Computed values

HSE06 at r2SCAN's lattice run on C in Fd-3m, Al on C's site next to B on C's site, charge 0, C3v symmetry, local vibrational mode: the only one, 2-fold degenerate finished: harmonic frequency ω = 1395 cm⁻¹
r²SCAN run on monoclinic HfO2, Si atom occupying a Hf lattice site adjacent to a Si atom occupying a Hf lattice site, charge 0, C1 symmetry, local vibrational mode: the 2nd highest of 2, mainly a stretch of O-Si (remark: its lab check passed, but had no case like this; may lie within the host's longitudinal optical band) finished: harmonic frequency ω = 867 cm⁻¹, harmonic vibrational wavenumber with ³⁰Si substituted for ²⁸Si at both Si atoms of the defect = 859 cm⁻¹, harmonic LVM frequency with one ¹⁶O located 1.66 Å from the defect Si replaced by ¹⁸O = 846 cm⁻¹
r2SCAN+rVV10 run on hydroxylated α-Al2O3(0001), with 15.3 bridging OH per nm², band of the bend of CH bonded to two C and Hf (the 2nd highest in wavenumber of 8 such; one mode per cell) at the reacting site after the step O-H* + Hf(MeCp)2Me(OMe) → O-Hf(MeCp)2(OMe)* + CH4, 1.4 nm² cell (remark: such values missed their lab check in r2SCAN+rVV10; the product may have lower forms) finished: harmonic frequency ω = 1259 cm⁻¹, harmonic wavenumber with deuterium substituted for hydrogen = 999 cm⁻¹
r²SCAN run on α-quartz SiO2 in P3_221, trigonal, C atom occupying a Si lattice site adjacent to a missing O atom, charge +2, C1 symmetry, local vibrational mode: the highest of 2 found about its light atoms, mainly a stretch of O-C (remark: its lab check passed, but had no case like this; further local modes may be missing) finished: harmonic frequency ω = 1536 cm⁻¹, harmonic wavenumber ν̃ with the defect's carbon-12 atom replaced by carbon-13 = 1497 cm⁻¹, harmonic LVM frequency with one ¹⁶O located 1.27 Å from the defect C replaced by ¹⁸O = 1518 cm⁻¹
HSE06 at r2SCAN's lattice run on 4H-SiC, O atom occupying a C lattice site adjacent to an interstitial H atom, 4H polytype, charge -1, C1 symmetry, local vibrational mode: the 3rd highest of 4, a bend or wag of H across its bonds to Si and Si finished: harmonic frequency ω = 1234 cm⁻¹
HSE06 at r2SCAN's lattice run on monoclinic ZrO2, interstitial N atom, charge -1, at a 3-fold site of O, C1 symmetry, local vibrational mode: the only one, mainly a stretch of O-N (remark: its lab check passed, but had no case like this; the structure may be metastable in r2SCAN) finished: harmonic frequency ω = 953 cm⁻¹
PBEsol run on Si(111) surface with all other sites capped by H, band of the rock of PH2 bonded to Si (one mode per cell) at the reacting site after the step PH3(g) → PH2* + H* (at two neighbouring top atoms (bare Si and bare Si)), 1.2 nm² cell (remark: the product may have lower forms) finished: harmonic frequency ω = 657 cm⁻¹
HSE06 at r2SCAN's lattice run on β-Si3N4 in P63/m, Mg on Si's site, charge -1, Cs symmetry, local vibrational mode: the highest of 3, mostly of atoms other than the defect's Mg finished: harmonic frequency ω = 1222 cm⁻¹
RPBE at r2SCAN's lattice run on wurtzite ZnO in P6_3mc, hexagonal, P atom occupying a Zn lattice site, charge +3, C3v symmetry, local vibrational mode: the highest of 3 found about its light atoms, 2-fold degenerate (remark: its lab check passed, but had no case like this; further local modes may be missing) finished: harmonic frequency ω = 920 cm⁻¹
ωB97X-D3(BJ) run on gaseous LaO(OH)⁺, doublet, cation of: hydroxooxolanthanum finished: vibrational wavenumber in the harmonic approximation (mode 1 out of 6, lowest first) = 113 cm⁻¹, vibrational wavenumber in the harmonic approximation (mode 2 out of 6, lowest first) = 416 cm⁻¹, vibrational wavenumber in the harmonic approximation (mode 3 out of 6, lowest first) = 473 cm⁻¹, vibrational wavenumber in the harmonic approximation (mode 4 out of 6, lowest first) = 548 cm⁻¹, vibrational wavenumber in the harmonic approximation (mode 5 out of 6, lowest first) = 669 cm⁻¹, vibrational wavenumber in the harmonic approximation (mode 6 out of 6, lowest first) = 3912 cm⁻¹
r2SCAN+rVV10 run on H-covered Ge(001)-2×1, with its top layer of Si, band of the wag of SiH2 bonded to two Ge (2 modes per cell) at the reacting site before the step H* + H* → H2(g) (with both atoms from the first of two neighbouring top atoms that aren't dimerised (SiH-H and SiH-H); each site atom also has an outer H), 2.6 nm² cell finished: intensity-weighted average harmonic wavenumber = 660 cm⁻¹, harmonic wavenumber with deuterium substituted for hydrogen = 497 cm⁻¹
rev-vdW-DF2 run on GaN(10-10) fully covered with Ga–NH2 and N–H groups (one adsorbate per top-layer Ga or N), band of the symmetric N-H stretch of weakly hydrogen-bonded NH2 bonded to Ga (6 modes per cell), 1.0 nm² cell finished: intensity-weighted average harmonic wavenumber = 3280 cm⁻¹
RPBE at r2SCAN's lattice run on beta-Ga2O3 in C2/m, interstitial N, charge +2, C1 symmetry, local vibrational mode: the 2nd highest of 2 (remark: its lab check passed, but had no case like this) finished: harmonic frequency ω = 852 cm⁻¹
r²SCAN run on ZnGaInO4 in P2/m, monoclinic, Sn atom occupying an In lattice site adjacent to interstitial O, Ga and Zn ordered in rows, charge +1, C1 symmetry, local vibrational mode: the only one, mainly a stretch of O-O (remark: its lab check passed, but had no case like this; the structure may be metastable in r2SCAN) finished: harmonic frequency ω = 999 cm⁻¹, harmonic frequency ω with the defect oxygen atom labeled as ¹⁸O instead of ¹⁶O = 973 cm⁻¹, ω_harm (¹⁶O → ¹⁸O at an O 1.44 Å from the defect O) = 968 cm⁻¹
PBEsol run on bare Cu(111), band of the S-C stretch of CH2 bonded to C and S (mixed with the skeletal bend at CH2 bonded to C and S; one mode per cell) at the reacting site after the step EtSH → SEt* + H* (EtSH dissociates at a bond to H), 0.9 nm² cell (remark: such values missed their lab check in r2SCAN+rVV10; the product may have lower forms) finished: harmonic frequency ω = 604 cm⁻¹
r2SCAN+rVV10 run on AlN(10-10) fully covered with Al–NH2 and N–H groups (one adsorbate per top-layer Al or N), band of the rock of CH3 bonded to N (mixed with the antisymmetric N-C stretch of CH3 bonded to N; the 2nd highest in wavenumber of 3 such; 10 modes per cell) at the reacting site after the step N-H* + Hf(NMe2)4 → N-Hf(NMe2)3* + HNMe2, 0.9 nm² cell (remark: noisy force constants; the product may have lower forms) finished: intensity-weighted average harmonic wavenumber = 1127 cm⁻¹, harmonic wavenumber with deuterium substituted for hydrogen = 925 cm⁻¹